Calculated properties

As1 B1 (space group P63/mmc), sheet, 1 ML / vdW-DF-cx / electron affinity 4.22 eV
(110) C1 N1 Nb1 Ti1 surface (space group P4/mmm), 8.8 Å thin film / WC / work function 3.34 eV
(100) Al3 Cu1 La1 surface (space group I4mm), 10.6 Å thin film / WC (remark: doubtful: it includes the strain energy of another functional's geometry) / surface energy 1.41 J/m2
Mo1 Nb1 S2 Se2 (space group P-6m2), vanadium on the Mo site, substitution level 1/4 / r2SCAN+rVV10 (remark: doubtful: the cells may differ in a second way, such as a distortion that only some of them made, so their differences needn't come from the stated change) / substitution energy 0.08 eV
Al2 As2 Ga3 P3 (space group Cm), Hg on the Ga site (next to 3 As and 1 P), 16.7% Hg doping / DFT (PBE) / lattice constant a 13.22 Å / lattice constant b 3.930 Å / lattice constant c 9.819 Å / mean distance from the doped site to its 4 nearest neighbours 2.611 Å / change in volume per atom 1.916 %
(010) 2-MnP4 surface (space group P-1), 5.4 Å thin film / DFT (PBE) (remark: doubtful) / surface energy 0.91 J/m2
Al4 Cu1 Pt1 (space group R-3m), Si on the Al site (10-fold site), substitution level 1/16 / DFT (PBEsol) / density of states within about 0.4 eV of the Fermi level 0.333 states/eV per atom
CaBe2Ge2-type ThNi2P2 / MACE-MPA-0 (machine-learned potential) / volume 15.2 Å³/atom